First-principles data

compound; system; theory; remark; barrier to pass through the sheet from its deepest physisorption well [eV]
one CH4 molecule on suspended single-layer hexagonal BN with a 10-atom vacancy of two fused hexagonal rings, each of the 8 rim atoms bearing one H; inequivalent top and bottom sides of the relaxed defect, top assigned to one of them by convention; RPBE-D3(0) on r2SCAN+rVV10 geometries; "r2SCAN+rVV10 missed its lab check on the few such cases measured; partly strain, at r2SCAN+rVV10's lattice constant"; 0.28